Computed values

Fe_Si in 3C-silicon carbide [No. 216] (q = +1, S = 1/2, n_def = 1 × 10²⁰ cm⁻³, T = 300 K, RTA solution, no scattering by free electrons or holes) was studied in r2SCAN + T-matrix and Boltzmann transport (remark: this method missed its lab check on dopants that give free carriers; the defect's scattering is probably a little low; leaves out scattering by the defect's spin or reorientation; may not be converged in the phonon mesh), where its phonon frequency at 50% thermal conductivity accumulation equals 2.9 THz and its phonon mean free path (MFP) at which cumulative κ reaches 50% of the total equals 1100 nm.